Computed values

| Crystal | Symmetry | Case | Method | Remark | Result |
|---|---|---|---|---|---|
| cubic Ca3Ga | Fm-3m | at 2 GPa | r²SCAN | - | volume 28.3 Å^3/atom |
| cubic MnFeIn4O8 | F-43m | +1% biaxial strain in the (001) plane | PW91 | not the ground state; doubtful | average DOS within approximately ±0.4 eV of the Fermi level 0.226 states/eV per atom; spin polarisation in the vicinity of the Fermi level -90.13 % |
| cubic cobalt aluminide | Pm-3m | on the lattice of RuAl | GGA-PBEsol | - | mean nearest-neighbor separation 2.582 Å; mean Co-site bond distance (CN = 8) 2.582 Å |
| orthorhombic Nb2CN | Pmm2 | -1% biaxial strain in the (100) plane | SevenNet-l3i5 (machine-learned potential) | without LO-TO splitting | ω_max(Γ) 602 cm⁻¹ |
| trigonal InGa2ScN4 | P3m1 | - | GGA-PBE | - | calculated min. direct gap 1.188 eV |
| tetragonal LiCuBr2 | P-4m2 | +1.5% biaxial strain in the (001) plane | PBE+D3(BJ) | - | volume 21.9 Å^3/atom |
| 3C-silicon carbide | F-43m | - | GGA-PBEsol | - | E − E(R3m) 0.39 meV/atom |
| Ge2SSe | - | isolated sheet | GGA-PBE | - | IP 4.68 eV |